First-principles data

interstitial H in amorphous In-Mg oxide (In:Mg = 5:1), Fermi level at the conduction band minimum, against ½H2 | DD-PBE0 (remark: a learned potential made the glass; not checked against measurements; some of its traps are shallow in r2SCAN, and may ionise in a larger cell) | standard deviation over sites of the formation energy (charge -1): 0.37 eV